VHfSi₂ [No. 47] / AM05 / mean density of states in a window of roughly ±0.2 eV centred on EF 0.705 states/eV per atom / mean Fermi velocity ⟨vF⟩ 3.958 10⁵ m/s
Ti₃MoSi₃Ge [No. 6], +3% equibiaxial strain in (001) / DFT (PBEsol) / mean density of states in a window of roughly ±0.2 eV centred on EF 0.710 states/eV per atom
GeSiCSn [No. 25] / DFT (PBE) / mean density of states in a window of roughly ±0.2 eV centred on EF 0.285 states/eV per atom / mean Fermi velocity ⟨vF⟩ 8.194 10⁵ m/s
LaZn [No. 221] / DFT-LDA / mean density of states in a window of roughly ±0.2 eV centred on EF 0.974 states/eV per atom / mean Fermi velocity ⟨vF⟩ 4.539 10⁵ m/s
TaNbN2 [I41/amd] / DFT (PBE) / mean density of states in a window of roughly ±0.2 eV centred on EF 0.424 states/eV per atom
Ba2Fe2OS2F2 [I4/mmm] / vdW-DF-C09 / mean density of states in a window of roughly ±0.2 eV centred on EF 0.467 states/eV per atom / spin polarization around the Fermi energy -52.60 % / maximum local spin moment 3.361 Bohr magnetons
Pb₂TeS [No. 69], at p = 4 GPa / DFT (PBEsol) / mean density of states in a window of roughly ±0.2 eV centred on EF 0.337 states/eV per atom
MoAg [Cmmm], +1.2% uniaxial strain along [100] / r2SCAN meta-GGA / mean density of states in a window of roughly ±0.2 eV centred on EF 0.645 states/eV per atom / mean Fermi velocity ⟨vF⟩ 6.121 10⁵ m/s